LAK on r2SCAN geometries predicts that a Zn atom (bonded to 4 O; 3.88 Å from the defect) at an O vacancy (charge +2; the missing O was bonded to 4 Zn; nearest metals Zn at 2.3 Å, Zn at 2.4 Å, Zn at 2.6 Å, Zn at 3.3 Å and Zn at 3.4 Å) in amorphous Ga-Zn oxide (Ga:Zn = 1:5) (remark: such values missed their lab check; a learned potential made the glass) has a C_Q(⁶⁷Zn) of -23.1 MHz.
DFT (r2SCAN) predicts that a Zn atom (bonded to 4 O; 3.80 Å from the defect) at interstitial H (charge -1; as a hydroxyl; nearest metals Zn at 2.2 Å, In at 2.4 Å, In at 2.6 Å, Zn at 2.7 Å and Zn at 2.8 Å) in amorphous In-Ga-Zn oxide (In:Ga:Zn = 2:1:3) (remark: such values missed their lab check; a learned potential made the glass; it may ionize in a larger cell; metals trap two of the electrons, and in HSE06 such forms are almost never as stable as charge +1) has a C_Q(⁶⁷Zn) of 22.6 MHz and a quadrupolar asymmetry of 0.27.
DFT (r2SCAN) gives a Zn atom (bonded to 4 O; 3.02 Å from the defect) at an O vacancy (charge +2; the missing O was bonded to 1 In and 3 Zn; nearest metals Zn at 2.5 Å, In at 2.8 Å, Zn at 2.9 Å, Zn at 3.0 Å and Zn at 3.1 Å) in amorphous InZnO_x (In/Zn = 1/2) (remark: such values missed their lab check; a learned potential made the glass) a C_Q(⁶⁷Zn) of -23.6 MHz and a quadrupolar asymmetry of 0.23.
DFT (r2SCAN) predicts that a Zn atom (bonded to 4 O; 2.45 Å from the defect) at interstitial H (charge -1; as a hydroxyl; nearest metals Zn at 2.4 Å, Ga at 2.4 Å, Zn at 2.4 Å, Zn at 2.6 Å and Ga at 3.2 Å) in amorphous GaZnO_x (Ga/Zn = 1/1) (remark: such values missed their lab check; a learned potential made the glass; metals trap two of the electrons; includes a lasting rearrangement of the glass) has a C_Q(⁶⁷Zn) of -22.4 MHz and a quadrupolar asymmetry of 0.70.